Calculated properties

Compound, Space group, Case, Theory, Remark, Result
trigonal scandium tellurate (Sc2TeO6), P321, -, HSE06, -, calculated min. direct gap 5.07 eV; calculated fundamental gap including spin–orbit effects 4.97 eV
monoclinic rubidium tantalate, C2/m, -, "HSE06, on the structure from r²SCAN, of the electrons alone, at long wavelengths", -, n_HSE06 1.819; birefringence at the HSE06 level 0.128
tetragonal SnTiO4, P-421m, -, r²SCAN+rVV10, -, elastic shear modulus 106 GPa; tensile modulus 276 GPa
chalcopyrite magnesium germanium phosphide, -, (001) facet, r²SCAN, -, specific surface energy 0.96 J m⁻²
MnCo3Al2, P4/mmm, (110) surface, "PET-MAD, on structures that it relaxed and DFT didn't", "on (110), next to Al, Co and Mn", "dissociative adsorption energy of N2 with fragments on neighboring sites, relaxed and evaluated with a machine-learned potential -2.48 eV"
tetragonal GaNb3, P42/n, -, r²SCAN+rVV10, -, elastic shear modulus 54 GPa; tensile modulus 147 GPa
hexagonal osmium monoboride (OsB), P-6m2, (30-31) facet, r²SCAN, -, specific surface energy 3.44 J m⁻²
rhombohedral Bi3Sb, R-3m, -, r²SCAN+rVV10, -, ρ_calc 8.99 g/cm³; decomposition energy (negative if stable) 8 meV/atom; cohesive energy (E_coh) 2.61 eV per atom; electronic density of states at the Fermi level N(E_F) 0.08 per eV per atom
monoclinic BiAsTe3, P21/m, -, r²SCAN+rVV10, -, calculated min. direct gap 0.89 eV
monoclinic Bi2Ca, C2/m, -, r²SCAN+rVV10, -, net spin moment 0.00 Bohr magnetons per atom
hexagonal actinium nitride (AcN), P63mc, -, HSE06, -, calculated band-gap energy 0.87 eV
hexagonal AlHf3B8, P6/mmm, -, LDA, -, E_f -0.79 eV per atom
cubic Hf3As4, I-43d, -, r²SCAN+rVV10, -, bulk modulus B 129 GPa
trigonal Co4Fe3Ge2, P-3m1, single bismuth impurity atom, r²SCAN, -, ΔH_sol(Bi) 2.77 eV; Bi solution enthalpy at saturation 2.77 eV; ΔV_rel(Bi) 11.4 Å3
SmNiSi3, Cmmm, (131) surface, RPBE, "on (131), next to Ni", dissociative adsorption barrier of gas-phase CH4 (RPBE) 1.286 eV; RPBE transition-state energy for CH4 dissociation 1.29 eV
Hg2CdSe2S, Cmc21, -, HSE06, -, calculated min. direct gap 0.62 eV; calculated fundamental gap including spin–orbit effects 0.54 eV